compound; symmetry; method; result
α-KGdW; -; r2SCAN+U with the gap of HSE06, with independent particles; "film's extinction coefficient k at 248 nm 0.00; film's refractive index n at 248 nm 2.63"
Ba₂La₂Se₅; Cmce; r2SCAN+rVV10; volume 30.2 Å³ per atom